Crystal & Space group & System & Functional & Mean atomic volume [A^3/atom] \\
\hline
ordered Ba0.5Sr0.5Cl2 & #123 & - & r2SCAN & 30.7 \\
Na2Li2TiO4 & C2/m & - & MACE-MPA-0 (machine-learned potential) & 11.5 \\
CaLaRh2 & Fm-3m & - & r2SCAN+rVV10 & 21.0 \\
HfTa2Al4 & #139 & - & MS-B86bl & 17.3 \\
MgZn3Se3Te & #160 & - & r2SCAN & 25.1 \\
Na2CuNbS4 & I-42m & - & PET-OMat-S (machine-learned potential) & 24.5 \\
Zr6PtIn & Pm-3 & - & vdW-DF-cx & 20.7 \\
Sn4SiS4Se6 & P3m1 & - & rVV10 & 24.7 \\
Ga2Al4N5P & #156 & - & HSE06 & 12.0 \\
HgGaF4 & #2 & - & r2SCAN+D3(BJ)+SOC & 14.1 \\
MgZn3S2Se2 & #160 & +1% [0001] uniaxial strain & r2SCAN & 22.0 \\
Hf2WNi & P4/mmm & - & r2SCAN & 17.1 \\